Crystal  Space group  System  Theory  Remark  Result
gas-phase dissociation Ta(CH2Ph)Cl4 → TaCl4 + CH2Ph  -  -  r2SCAN-D4//ωB97X-D3(BJ)  not checked against measurements  bond dissociation energy at 0 K 1.89 eV
reactant complex of the gas-phase reaction Al(CH3CH(CH3)O)(CH3)2 + B(OH)(OSiH3)2 → Al(OB(OSiH3)2)(CH3)2 + CH3CH(CH3)OH  -  singlet; second reactant: a molecular model of boron's hydroxyl; surface modeled: silica  ωB97X-D3(BJ)  -  Al-O distance (bond that the reaction breaks) 1.86 Å; Al-O Mayer bond order (bond that the reaction breaks) 0.61; H-O distance (bond that the reaction breaks) 0.96 Å; H-O Mayer bond order (bond that the reaction breaks) 0.90; Al-O distance (bond that the reaction forms) 1.89 Å; Al-O Mayer bond order (bond that the reaction forms) 0.62
anatase cell of 8 TiO2 units with 1 of its titanium atoms replaced by cerium  -  fully relaxed  DFT (LDA)  the same calculation in r2SCAN+rVV10 missed its lab check; these methods wrongly put other TiO2 phases below rutile  energy relative to the rutile phase -30.8 meV per formula unit
gas-phase dissociative ionization e⁻ + AsPhCl2 → AsPhCl⁺ + Cl + 2 e⁻  -  -  r2SCAN-D4//ωB97X-D3(BJ)  not checked against measurements  thermochemical threshold energy at 0 K 10.68 eV
loss of one Cl atom from adsorbed SiClCH3 to the Ir(111) surface, leaving SiCH3* and Cl*  -  -  harmonic transition-state theory on rev-vdW-DF2  this method missed its lab check on barriers  log10 of the forward rate constant in s⁻¹ (200 °C) 11.4; log10 of the forward rate constant in s⁻¹ (300 °C) 11.7; log10 of the forward rate constant in s⁻¹ (400 °C) 11.9; log10 of the backward rate constant in s⁻¹ (300 °C, per site at unit coverages) 9.5
CaCoSi  P4/nmm  r2SCAN structure  LAK  without dispersion, so weakly bound layers or chains may lie too far apart  ballistic conductance per area (across the (001) plane) 0.481 ×10¹⁵ S/m²; ballistic conductance per area (across the (100) plane) 0.392 ×10¹⁵ S/m²; ballistic conductance per area (across the (110) plane) 0.433 ×10¹⁵ S/m²; ballistic conductance per area (across the (101) plane) 0.438 ×10¹⁵ S/m²; ballistic conductance per area (across the (111) plane) 0.444 ×10¹⁵ S/m²
the gas-phase dissociation SnMe3(dmae) → SnMe3 + dmae  -  dmae: 2-dimethylaminoethoxo  PBE0-D3(BJ)//ωB97X-D3(BJ)  not checked against measurements  bond dissociation energy at 0 K 3.33 eV
gas-phase dissociative ionization e⁻ + AsH2Ph → AsH2⁺ + Ph + 2 e⁻  -  -  PBE0-D3(BJ)//ωB97X-D3(BJ)  not checked against measurements  thermochemical threshold energy at 0 K 12.54 eV